DFT results

[GGA-PBEsol] Ga2 Ni3 Zn3 (Pmmm, #47): atomic volume = 12 Å3/atom
[MACE-MPA-0 (machine-learned potential)] InFe5S8 (C2/m): formation energy per atom = -0.4 eV atom⁻¹
[r2SCAN-L] lanthanum disilicide (LaSi₂) (I4₁/amd, #141), in the YSi₂ lattice: D(E) averaged from about 0.2 eV below to about 0.2 eV above E_F = 0.457 states/eV per atom
[r2SCAN+D3(BJ)+SOC] Au4 Nb1 (I4/mmm, #139): D(E) averaged from about 0.2 eV below to about 0.2 eV above E_F = 0.458 states/eV per atom
[MACE-MPA-0 (machine-learned potential)] V3FeCo4 (I4/mmm), at 7.5 GPa: atomic volume = 11 Å3/atom
[HISS] 2H-silicon, sheared by +1.5% between the [0001] and [11̄00] axes: computed bandgap energy = 1.2 eV; vs measured: unstrained Si (4H, P63/mmc): optical gap 1.2 eV (single crystal)
[GGA-PBEsol] Hg1 Pb2 Se4 Sn1 (P2/m, #10): atomic volume = 26 Å3/atom
[rev-vdW-DF2] CsTaO3 (Pm-3m) (remark: doubtful): hole conductivity effective mass (directional harmonic mean) = 1.443 m0
[PBEsol+SOC] CrAl2 (P6/mmm): D(E) averaged from about 0.2 eV below to about 0.2 eV above E_F = 0.717 states/eV per atom
[r²SCAN] O8 Ta3 (Pmma, #51), ε_[010] = -0.75%, uniaxial: computed bandgap energy = 0.0 eV
[GGA-PBEsol] Ba2 Mg1 O6 U1 (Fm3̄m, #225), under biaxial strain of +3% in the (111) plane: atomic volume = 15 Å3/atom
[GGA-PBEsol] Co2 Pt1 (Fd3̄m, #227), parallel (FM) spin order: lattice parameter a = 6.610 Å, mass per unit volume = 14.40 g cm⁻³, avg. NN distance r_NN = 2.471 Å